Calculated properties

We ran SevenNet-l3i5 (machine-learned potential) on ZrCuIn (P63mc) (remark: doubtful: it relaxed to a cell whose proportions differ from the given one's by over 8%) and found that its bulk modulus is 101 GPa.
When In4Al3P6Sb (Cm) is calculated with PET-OMAD-S (machine-learned potential), the bulk modulus is 67 GPa.